the splitting of surface-bound H2O into surface-bound OH and one hydrogen adatom on ruthenium (0001) precovered with methylcyclopentadienyl at an areal density of 1.9 nm⁻² (1.59 nm² surface supercell) was studied in harmonic transition-state theory on optB88-vdW//rev-vdW-DF2 (remark: the same calculation in rev-vdW-DF2 missed its lab check on clean surfaces' barriers; any barrier to entering the layer is left out), where its common logarithm of the reaction probability per surface collision from the gas phase at 300 °C, layer blocking not included equals -2.8.

the surface reaction CH3CH2OH_ads → CH3CH2O_ads + H_ads on Mo(110) with 3.6 × 10¹⁴ cm⁻² of preadsorbed PF3 (1.12 nm² surface supercell) was studied in harmonic transition-state theory on RPBE//rev-vdW-DF2 (remark: any barrier to entering the layer is left out), where its common logarithm of the reaction probability per surface collision from the gas phase at 300 °C, layer blocking not included equals -3.5.

the reaction Ir(MeCp)(cod)* → Ir(cyclo[CCH2CH2CHCHCH2CH2CH])(MeCp)* + H* on Ir(211) precovered with 5.5 H per nm² (1.82 nm² cell, cod: 1,5-cyclooctadiene) was studied in harmonic transition-state theory on RPBE//rev-vdW-DF2 (remark: the barrier may be far too high, as the path may not begin at the reactant's lowest pose; any barrier to entering the layer is left out; may be too fast, as any rise to the separated fragments isn't counted), where its common logarithm of the reaction probability per surface collision from the gas phase at 300 °C, layer blocking not included equals -16.0.

Within harmonic transition-state theory on RPBE//rev-vdW-DF2, the splitting of surface-bound N2H4 into surface-bound NH2NH and one hydrogen adatom on rhodium (211) precovered with methylcyclopentadienyl at an areal density of 1.7 nm⁻² (1.78 nm² surface supercell) (remark: the layer has a lower arrangement that the search missed; any barrier to entering the layer is left out) is found to have a common logarithm of the reaction probability per surface collision from the gas phase at 300 °C, layer blocking not included of -3.0.

Within harmonic transition-state theory on r2SCAN+rVV10//rev-vdW-DF2, the reaction SiH3N(CH3)2* → SiH2N(CH3)2* + H* on Si-terminated PtSi(011) (axes b < a < c) precovered with 3.8 CH2CHCH2 per nm² (1.58 nm² surface supercell) (remark: the same calculation in rev-vdW-DF2 missed its lab check on clean surfaces' barriers; any barrier to entering the layer is left out; may be too fast, as any rise to the separated fragments isn't counted) is found to have a common logarithm of the reaction probability per surface collision from the gas phase at 300 °C, layer blocking not included of -5.4.

Within harmonic transition-state theory on rev-vdW-DF2, the reaction SiCl4* → SiCl3* + Cl* on Ni-terminated δ-Ni2Si(100) (axes b < a < c) precovered with 5.7 Cl per nm² (1.05 nm² surface supercell) (remark: this method missed its lab check on clean surfaces' barriers; any barrier to entering the layer is left out; DFT didn't follow the whole path; may be too fast, as any rise to the separated fragments isn't counted) is found to have a common logarithm of the reaction probability per surface collision from the gas phase at 300 °C, layer blocking not included of -4.7.